First-principles data

Within r²SCAN, trigonal BiF6Mg (P-31c, No. 163) is found to have a bulk modulus of 34 GPa.